DFT results

With ωB97X-D3(BJ), we obtain for the gas-phase ligand exchange ScHCl2 + SiH4 → ScH2Cl + SiH3Cl a length of the newly formed Sc–H bond in the first product of 1.81 Å, a Mayer bond index for the Sc-H bond formed in the first product of 0.96, a Hirshfeld atomic charge of scandium in product 1 of 0.72 e, a length of the newly formed Si–Cl bond in the second product of 2.05 Å, a Mayer bond order of the new Si-Cl bond in the second product of 1.13 and a Hirshfeld charge at the Si center of the second product of 0.34 e.